near-interface Sn_In defect in a-Al2O3/In2O3(001) (bixbyite), in bixbyite In2O3, 6.6 Å from interface 1
functional: r²SCAN
remark: one site in one model; shallow levels aren't counted
stable charge across the gap of bixbyite In2O3: 1 e